Simulation summary

Q: What does r2SCAN+rVV10 give for CuAu-ordered Ga2AsP?
A: The D_calc is 4.79 g/cm3, the formation energy with respect to competing phases is 8 meV atom⁻¹ and the cohesive energy of the solid is 3.64 eV atom⁻¹.

Q: What does r2SCAN+U give for Ti2VO4 in Fdd2?
A: The D_calc is 4.71 g/cm3 and the formation energy with respect to competing phases is 49 meV atom⁻¹.

Q: What does r2SCAN+rVV10 give for DyNiAl2 in Cmcm?
A: The D_calc is 6.56 g/cm3, the formation energy with respect to competing phases is -31 meV atom⁻¹ and the electronic density of states at the Fermi level N(E_F) is 0.40 per eV per atom.

Q: What does vdW-DF-cx give for Ge2S3 in P6_3/mmc?
A: The D_calc is 4.17 g/cm3 and the electronic density of states at the Fermi level N(E_F) is 0.268 per eV per atom.

Task: estimate the r2SCAN+rVV10 result for Be4SeS3 in P-43m.
Answer: D_calc 2.93 g/cm3, formation energy with respect to competing phases 12 meV atom⁻¹ and cohesive energy of the solid 4.59 eV atom⁻¹

Task: estimate the r²SCAN result for BaCaNb2O6 in R32.
Answer: D_calc 5.77 g/cm3, formation energy with respect to competing phases 85 meV atom⁻¹, cohesive energy of the solid 6.44 eV atom⁻¹ and electronic density of states at the Fermi level N(E_F) 0.27 per eV per atom

Task: estimate the r²SCAN result for HoTe in P63/mmc.
Answer: D_calc 8.41 g/cm3 and electronic density of states at the Fermi level N(E_F) 0.607 per eV per atom

Q: What does r²SCAN give for BiCu2BS4 in P3_121?
A: The D_calc is 5.55 g/cm3, the formation energy with respect to competing phases is 49 meV atom⁻¹ and the cohesive energy of the solid is 3.86 eV atom⁻¹.

Task: estimate the r²SCAN result for Mg6Ti2TaO5N4 in P-3m1.
Answer: D_calc 5.36 g/cm3, formation energy with respect to competing phases 56 meV atom⁻¹, cohesive energy of the solid 5.72 eV atom⁻¹ and electronic density of states at the Fermi level N(E_F) 0.14 per eV per atom

Q: What does r²SCAN give for Tm2BiO2 in I4/mmm?
A: The D_calc is 10.03 g/cm3, the formation energy with respect to competing phases is -69 meV atom⁻¹ and the electronic density of states at the Fermi level N(E_F) is 0.11 per eV per atom.

Task: estimate the r2SCAN+rVV10 result for Cs8In27Sb19 in R3.
Answer: D_calc 5.73 g/cm3, formation energy with respect to competing phases -28 meV atom⁻¹ and cohesive energy of the solid 2.78 eV atom⁻¹

Task: estimate the r²SCAN result for Ba4HfTi3O12 in R3m.
Answer: D_calc 6.66 g/cm3, formation energy with respect to competing phases 8 meV atom⁻¹ and cohesive energy of the solid 6.59 eV atom⁻¹

Q: What does r2SCAN+rVV10 give for YCdZn2P3 in Cmc21?
A: The D_calc is 4.96 g/cm3 and the cohesive energy of the solid is 3.52 eV atom⁻¹.

Task: estimate the r2SCAN+rVV10 result for NF3 (trifluoramine) in P6_3mc.
Answer: D_calc 2.18 g/cm3 and cohesive energy of the solid 2.43 eV atom⁻¹

Q: What does r2SCAN+rVV10 give for SnS (stannous sulfide) in Pca2_1?
A: The D_calc is 4.63 g/cm3 and the cohesive energy of the solid is 3.74 eV atom⁻¹.
When SnS (Pnma) is measured, the density is 5.08 g/cm³ (288 to 298 K) and the cohesive energy is 3.53 eV per atom (heats of formation).

Q: What does r²SCAN give for RbB2AsO6 in R-3?
A: The D_calc is 3.77 g/cm3, the formation energy with respect to competing phases is 53 meV atom⁻¹ and the cohesive energy of the solid is 5.38 eV atom⁻¹.

Q: What does r²SCAN give for Sr4Ta3VO12 in R-3?
A: The D_calc is 7.33 g/cm3, the formation energy with respect to competing phases is 18 meV atom⁻¹, the cohesive energy of the solid is 6.69 eV atom⁻¹ and the electronic density of states at the Fermi level N(E_F) is 0.11 per eV per atom.

Q: What does r²SCAN give for Mg4BeSi10O25 in P2/c?
A: The D_calc is 2.34 g/cm3, the formation energy with respect to competing phases is 38 meV atom⁻¹ and the cohesive energy of the solid is 6.21 eV atom⁻¹.

Q: What does r2SCAN+U give for Cr2TiV2O10 in P-1?
A: The D_calc is 3.92 g/cm3 and the formation energy with respect to competing phases is 34 meV atom⁻¹.

Task: estimate the r²SCAN result for Tm4S3 in Pm-3m.
Answer: D_calc 8.31 g/cm3, formation energy with respect to competing phases 72 meV atom⁻¹ and electronic density of states at the Fermi level N(E_F) 0.39 per eV per atom

Task: estimate the r²SCAN result for SrAlGeO3(BO3) in P-3.
Answer: D_calc 4.26 g/cm3, formation energy with respect to competing phases 40 meV atom⁻¹ and cohesive energy of the solid 5.98 eV atom⁻¹

Q: What does r²SCAN give for LiC5 in Cmmm?
A: The D_calc is 2.24 g/cm3, the formation energy with respect to competing phases is 17 meV atom⁻¹, the cohesive energy of the solid is 6.62 eV atom⁻¹ and the electronic density of states at the Fermi level N(E_F) is 0.16 per eV per atom.

Q: What does r2SCAN+rVV10 give for HgSn2Se3 in C2/m?
A: The D_calc is 7.04 g/cm3, the cohesive energy of the solid is 2.96 eV atom⁻¹ and the electronic density of states at the Fermi level N(E_F) is 0.052 per eV per atom.

Q: What does r2SCAN+U give for Nb6V3O11 in R-3m?
A: The D_calc is 6.08 g/cm3 and the formation energy with respect to competing phases is 116 meV atom⁻¹.

Q: What does r²SCAN give for PbCuOSe in P4/nmm?
A: The D_calc is 7.53 g/cm3, the formation energy with respect to competing phases is 38 meV atom⁻¹, the cohesive energy of the solid is 3.71 eV atom⁻¹ and the electronic density of states at the Fermi level N(E_F) is 0.44 per eV per atom.

Task: estimate the r²SCAN result for Cd2Se3S in P21.
Answer: D_calc 5.71 g/cm3, formation energy with respect to competing phases 63 meV atom⁻¹ and cohesive energy of the solid 2.57 eV atom⁻¹

Q: What does r²SCAN give for Ta4ReC4 in I4/m?
A: The D_calc is 15.03 g/cm3, the formation energy with respect to competing phases is 92 meV atom⁻¹, the cohesive energy of the solid is 8.30 eV atom⁻¹ and the electronic density of states at the Fermi level N(E_F) is 0.30 per eV per atom.

Task: estimate the r2SCAN+U result for TlTiVO5 in P212121.
Answer: D_calc 5.92 g/cm3 and formation energy with respect to competing phases 30 meV atom⁻¹

Task: estimate the r²SCAN result for SrTaN2 in R-3m.
Answer: D_calc 9.34 g/cm3, formation energy with respect to competing phases 143 meV atom⁻¹ and electronic density of states at the Fermi level N(E_F) 0.34 per eV per atom

Task: estimate the r2SCAN+D4 result for GeIr3Te2 in P-3m1.
Answer: D_calc 13.38 g/cm3, formation energy with respect to competing phases 474 meV atom⁻¹ and electronic density of states at the Fermi level N(E_F) 0.53 per eV per atom

Q: What does r²SCAN give for Ta2CrCo20B6 in Fm-3m?
A: The D_calc is 9.64 g/cm3, the formation energy with respect to competing phases is 24 meV atom⁻¹, the cohesive energy of the solid is 5.41 eV atom⁻¹ and the electronic density of states at the Fermi level N(E_F) is 0.79 per eV per atom.

Q: What does r²SCAN give for ThMo6Se2S6 in P-1?
A: The D_calc is 6.75 g/cm3, the formation energy with respect to competing phases is -1 meV atom⁻¹ and the cohesive energy of the solid is 5.21 eV atom⁻¹.